Calculated properties

the gas-phase dissociation SiHFI2⁻ → SiHFI + I⁻ / ωB97M-V//ωB97X-D3(BJ) (remark: not checked against measurements) / dissociation energy at 0 K 1.36 eV
single gas-phase pair of neutral Ge and Ir atoms, lowest-energy state found, classical scattering from the repulsive branch, as a function of c.m. collision energy / scalar-relativistic CCSD(T) (remark: not checked against measurements) / momentum-transfer cross section (at 100 eV) 4.61 Å² / momentum-transfer cross section (at 300 eV) 3.03 Å²
MoCl5 adsorbed on Si(100)-(2×1) with one OH and one H per dimer, all OH on the same side of the row, molecular adsorption, coverage 0.85 nm⁻² / r2SCAN+rVV10 (remark: the gap nearly closes, so it's sensitive to the cell and method) / shortest bond from adsorbate Mo to surface O 2.16 Å / shortest hydrogen bond (O-H···Cl, from the surface's H to the acceptor) 2.33 Å / largest change in Mo-Cl bond length on adsorption 0.155 Å
one Mg atom on free-standing graphene with a 21.8° tilt boundary of pentagons and heptagons / RPBE on r2SCAN+rVV10 geometries (remark: not checked against measurements; assumes that the spin changes freely) / barrier to pass through the sheet from where it lands 5.85 eV
a-InGaZnO4 cooled at a rate of 3 × 10¹² K/s, O atom (bonded to 1 In, 1 Ga and 1 Zn at 1.80 to 2.10 Å), pristine structure from quench run 7 / r2SCAN with semicore states (remark: such values missed their lab check; a learned potential made the glass) / quadrupole coupling C_Q of ¹⁷O 5.62 MHz
substitutional Cu at a lattice site 3.9 Å below the stepped Ru(10-15) surface / r2SCAN+rVV10 on rescaled rev-vdW-DF2 geometries (remark: the same calculation in rev-vdW-DF2 missed its lab check on pure metals) / substitution energy (Cu taken from solid Cu, Ru returned to solid Ru) 0.83 eV
polar orthorhombic Hf0.25Zr0.75O2 with Ce substituting for 6.25% of the cations, fully relaxed Zr23Hf7Ce2O64 supercell, one special quasi-random structure / LDA / mean static permittivity (at fixed strain) 25.0 / static permittivity along the long axis a (at fixed strain) 21.7 / static permittivity along b (at fixed strain) 27.0 / static permittivity along the polar axis c (at fixed strain) 26.3
unmodified TiN (100) surface, ordered monolayer of the alkyne C6H10 (R-C≡CH → RCC* + ½ H2, R = butyl) / optB88-vdW on rev-vdW-DF2 geometries (remark: not checked against measurements; a small difference, which magnifies errors) / reaction energy per added molecule (on going from 3.20 to 3.74 per nm², negative if favourable) -0.8 eV / reaction energy per added molecule (on going from 3.74 to 4.48 per nm², negative if favourable) -0.4 eV